According to PBEsol+D3(BJ), cubic ordered AlAs<sub>0.25</sub>P<sub>0.75</sub> (P-43m) has a theoretical Vickers hardness (H<sub>v</sub>, empirical model) of 6.660 GPa, a v<sub>L</sub> (polycrystal) of 7.247 km/s, a polycrystalline shear wave velocity of 3.978 km/s and a θ<sub>D</sub> from elastic constants of 482.1 K.